Calculated properties

crystal; symmetry; theory; remark; daylight transmittance of a metal's 10 nm film by DMFT [%]; paramagnet's gap in DMFT's optics [eV]; weight of the conductivity under 0.5 eV by DMFT, as a share of the bands' [%]; absorption coefficient at 5000 nm by DMFT [per μm]; reflectance at 5000 nm by DMFT [%]; solar absorptance of a flat surface by DMFT [%]
TmMnGe; Pnma; r2SCAN+DMFT at 600 K with a fixed double counting; 4f levels left out; 32; 0.0; 94; 19.7; 78; 52.8